Pb2Sb2STe4 in R3m | rVV10 | incompressibility 33 GPa